First-principles data

| crystal | space group | case | theory | remark | result | experiment |
|---|---|---|---|---|---|---|
| TaCsS3 | No. 186 | +1% equibiaxial strain in (0001) | PET-OMat-S (machine-learned potential) | - | volume per atom 30.6 Å3/atom | - |
| ReTiSi | No. 189 | +1% strain applied along the [0001] axis | GGA-PBE | - | volume per atom 14.6 Å3/atom | - |
| dhcp cobalt | - | - | GGA-PBEsol | - | magnetic moment per atom 1.58 μB/atom | Co (phase not stated): saturation moment per atom 1.71 μB (bulk crystalline) |
| Ti2BiLiO6 | No. 25 | - | SevenNet-0 (machine-learned potential) | - | volume per atom 13.7 Å3/atom | - |
| SnTiS4 | - | free-standing 2D crystal, in the unit cell of ZrSnS4 | HSEsol | - | E_vac − E_VBM 7.22 eV | - |
| CuOsZr2 | No. 123 | -0.8% strain applied along the [110] axis | SevenNet-l3i5 (machine-learned potential) | doubtful: it relaxed to a cell whose proportions differ from the given one's by over 8% | volume per atom 17.7 Å3/atom | - |
| Sn4S2SeTe | - | free-standing 2D crystal | GGA-PBEsol | - | average nearest-neighbour interatomic distance 2.659 angstrom; geometric thickness (center to center of the outermost atoms) 2.981 angstrom; length of lattice vector a 4.192 angstrom; b 8.654 angstrom; mean radius of the first coordination shell around the tin site 2.745 angstrom | - |
| NiCo2Ru3 | No. 164 | - | PW91 | - | magnetic moment per atom 0.54 μB/atom | - |
| palladium | - | - | GGA-PBEsol | - | bulk modulus 204 GPa | bulk modulus 189 GPa (isothermal) |
| CdBeSeTe | No. 156 | - | GGA-PBEsol | doubtful | mean electronic dielectric constant ε_∞ 7.419; long-wavelength refractive index n_∞ averaged over polarisation directions 2.724 | - |
| Al2CoF9 | No. 63 | - | PBE+U | - | heat of formation -3.31 eV/atom | - |
| Nb2ZrHfSe8 | - | free-standing 2D crystal, in the unit cell of HfZrTi2Se8 | LDA | - | work function Φ 5.28 eV | - |